Calculated properties

PBEsol on HSE06 geometries gives Cl on O's site next to Sr on Zr's site in monoclinic ZrO2 in P21/c (charge -2, spin 1/2, on the O site with 3 Zr at a mean 2.09 Å, about C1 symmetry, nucleus: Zr with 7 O at 2.05 to 2.27 Å, 5.57 Å from the atom with the most spin) (remark: not checked against measurements) a quadrupolar coupling constant of ⁹¹Zr of -25.5 MHz.